DFT results

We ran DFT-PBEsol on Ni3AuInBi in P-6m2, no. 187 (remark: without LO-TO splitting) and found that its highest phonon wavenumber at q = 0 (without LO–TO splitting) is 192 cm^-1.

When CaIn2Sb in P4/mmm, no. 123 (with the lattice vectors of CaIn2Bi) is calculated with AM05, the calculated band-gap energy is 0.00 eV.

When LaPd5 in F-43m, no. 216 (with the lattice vectors of LaCu5) is calculated with DFT (r2SCAN), the mean nearest-neighbour (NN) spacing is 2.664 Å and the d_avg (Pd site to first-shell neighbours) is 2.712 Å.

We ran DFT-PBEsol on MnGaAl2 in I4/mmm, no. 139 and found that its atomic volume is 13.8 Å3/atom.

When ScGaNb2O8 in P-1 (+4.5% biaxial strain in the (010) plane) is calculated with DFT-PBEsol, the harmonic average of the effective mass of holes over crystal directions is 1.816 mₑ, the strain energy per atom is 42.98 meV/atom and the ⟨σ∥⟩ (tension positive) is 13.69 GPa.

When tetragonal YBa2Cu3O6 is calculated with DFT (r2SCAN), the formation energy is -2.16 eV per atom.

When MgLa2Zn3 in P4/mmm, no. 123 is calculated with SevenNet-0 (machine-learned potential), the lowest zone-center optical phonon frequency (negative if imaginary) is 52.94 cm^-1.

We ran PET-OMat-S (machine-learned potential) on HfZrW2Si4 in Pmmm, no. 47 and found that its formation energy is -0.15 eV per atom.

We ran DFT (r2SCAN) on LaCoH5 in Immm, no. 71 (at 6 GPa) and found that its distance from hydrogen to the furthest atom in its first coordination sphere is 1.868 Å and its change in cell volume is -6.097 %.

When Hf2Sn3Te10 in P-3m1, no. 164 is calculated with MS-B86bl (remark: doubtful: it includes the strain energy of another functional's geometry), the formation energy is -0.37 eV per atom.

When SrHg4Ge3 in P4/mmm, no. 123 is calculated with DFT (r2SCAN), the atomic volume is 24.5 Å3/atom.

When CePt2Zn3 in P6/mmm, no. 191 (-2% (0001) biaxial strain) is calculated with PBEsol+SOC, the mean density of states in a window of roughly ±0.2 eV centred on EF is 1.291 states/eV per atom and the maximum site-projected spin moment is 0.044 Bohr magnetons.

We ran DFT-PBEsol on CrNi6Sb in P4/mmm, no. 123 and found that its atomic volume is 11.6 Å3/atom.

When CsKZnPb in Ama2 (on the lattice of CsKCdPb) is calculated with DFT-PBEsol, the calculated minimum direct energy gap is 0.414 eV.

We ran hybrid DFT (HSE06) on EuAgTeF in P4/nmm, no. 129 and found that its calculated band-gap energy is 1.89 eV.

When Ta2TiSi3C6 in P3m1, no. 156 is calculated with PBEsol+DMFT, the largest screened d-shell local moment in the paramagnetic phase is 0.102 Bohr magnetons, the maximum instantaneous local moment of a d shell is 1.464 Bohr magnetons and the quasiparticle mass enhancement factor m*/mb is 1.023.